As2La2O2PdZn (P-4m2, no. 115), S_As, 1 out of 8; PBEsol+DMFT; largest long-lived d-shell local moment in the paramagnetic state: 0.039 μB; largest equal-time local magnetic moment of any d shell: 0.792 μB
Hf2MnRh (P4/mmm, no. 123); PBEsol+DMFT; largest long-lived d-shell local moment in the paramagnetic state: 0.104 μB; largest equal-time local magnetic moment of any d shell: 1.732 μB; quasiparticle mass enhancement: 1.125
Al2Co3Ga (P4/mmm, no. 123); PBEsol+DMFT; largest long-lived d-shell local moment in the paramagnetic state: 0.178 μB; largest equal-time local magnetic moment of any d shell: 1.343 μB
NiO2Pt, thin film exposing the (11-20) face, with a thickness of about 7 Å, orientation given in the ordered crystal's own axes; PBEsol+DMFT (remark: not the ground state); largest long-lived d-shell local moment in the paramagnetic state: 1.753 μB; largest equal-time local magnetic moment of any d shell: 1.843 μB
Mn2Ge (P-62m), (10-10) surface, 5.6 Å film; PBEsol+DMFT; largest long-lived d-shell local moment in the paramagnetic state: 3.417 μB; largest equal-time local magnetic moment of any d shell: 3.582 μB
CrCsTe2 (R3m, no. 160), neutral F_i, 28-atom simulation cell; PBEsol+DMFT; largest long-lived d-shell local moment in the paramagnetic state: 3.555 μB; largest equal-time local magnetic moment of any d shell: 3.740 μB
FeGaPt2 (I4/mmm, no. 139); PBEsol+DMFT; largest long-lived d-shell local moment in the paramagnetic state: 2.720 μB; largest equal-time local magnetic moment of any d shell: 2.870 μB
(001) CaNiSi2 surface (Cmcm, no. 63), 7.8 Å thick film; PBEsol+DMFT; largest long-lived d-shell local moment in the paramagnetic state: 0.056 μB; largest equal-time local magnetic moment of any d shell: 0.978 μB; quasiparticle mass enhancement: 1.084
O7Si2TiY (C2, no. 5), H_O (site 2 of 4), 14.3% H substitution; PBEsol+DMFT; largest long-lived d-shell local moment in the paramagnetic state: 1.890 μB; largest equal-time local magnetic moment of any d shell: 2.031 μB
AgPdSb4 (P4/mmm, no. 123); PBEsol+DMFT; largest long-lived d-shell local moment in the paramagnetic state: 0.020 μB; largest equal-time local magnetic moment of any d shell: 0.729 μB; quasiparticle mass enhancement: 1.005
FeGaNbNi (I-4m2, no. 119); PBEsol+DMFT; largest long-lived d-shell local moment in the paramagnetic state: 0.352 μB; largest equal-time local magnetic moment of any d shell: 1.785 μB
(001) MoTa2 surface (P4/nmm, no. 129), 9.8 Å thick film; PBEsol+DMFT; largest long-lived d-shell local moment in the paramagnetic state: 0.036 μB; largest equal-time local magnetic moment of any d shell: 1.748 μB; quasiparticle mass enhancement: 1.026
(110) Fe4RhZr5 surface (P4/mmm, no. 123), 4.5 Å thick film; PBEsol+DMFT; largest long-lived d-shell local moment in the paramagnetic state: 1.020 μB; largest equal-time local magnetic moment of any d shell: 2.009 μB; quasiparticle mass enhancement: 1.815
(110) Fe2Pt2V surface (C2/m, no. 12), 9.5 Å thick film; PBEsol+DMFT; largest long-lived d-shell local moment in the paramagnetic state: 2.554 μB; largest equal-time local magnetic moment of any d shell: 2.780 μB
CoPd2 (C2/m), (100) surface, 9.7 Å film; PBEsol+DMFT; largest long-lived d-shell local moment in the paramagnetic state: 1.848 μB; largest equal-time local magnetic moment of any d shell: 2.009 μB; quasiparticle mass enhancement: 4.070
W3MoO8 (Cm), neutral W vacancy (site 1 of 3), 36-atom cell; PBEsol+DMFT; largest long-lived d-shell local moment in the paramagnetic state: 0.273 μB; largest equal-time local magnetic moment of any d shell: 1.634 μB
ScMnSi, (100) film, about 8 Å thick (on the ordered crystal's own axes), with Cr for the outermost Mn; PBEsol+DMFT; largest long-lived d-shell local moment in the paramagnetic state: 3.384 μB; largest equal-time local magnetic moment of any d shell: 3.647 μB
Co4HfSc3 (Pmmm, no. 47), neutral Sc_Hf, 32-atom simulation cell; PBEsol+DMFT; largest long-lived d-shell local moment in the paramagnetic state: 0.307 μB; largest equal-time local magnetic moment of any d shell: 1.441 μB
BGe2Mn6 (P-62m, no. 189), neutral V_Mn (13-fold site), 27-atom simulation cell; PBEsol+DMFT; largest long-lived d-shell local moment in the paramagnetic state: 2.967 μB; largest equal-time local magnetic moment of any d shell: 3.267 μB
Cr8N (P4_2/mnm, no. 136), neutral V_N, 36-atom simulation cell; PBEsol+DMFT; largest long-lived d-shell local moment in the paramagnetic state: 0.377 μB; largest equal-time local magnetic moment of any d shell: 2.049 μB
Ta12Cr (R-3m), (10-11) surface, 9.2 Å film; PBEsol+DMFT; largest long-lived d-shell local moment in the paramagnetic state: 0.314 μB; largest equal-time local magnetic moment of any d shell: 1.969 μB; quasiparticle mass enhancement: 1.036
MgO3Ru (P6_322, no. 182); PBEsol+DMFT; largest long-lived d-shell local moment in the paramagnetic state: 0.836 μB; largest equal-time local magnetic moment of any d shell: 1.667 μB; quasiparticle mass enhancement: 2.033
AlCu3Nb2 (P6_3/mmc, no. 194); PBEsol+DMFT; largest long-lived d-shell local moment in the paramagnetic state: 0.421 μB; largest equal-time local magnetic moment of any d shell: 1.806 μB; quasiparticle mass enhancement: 1.219
CuInPd2Sc4 (R-3m, no. 166); PBEsol+DMFT; largest long-lived d-shell local moment in the paramagnetic state: 0.014 μB; largest equal-time local magnetic moment of any d shell: 0.764 μB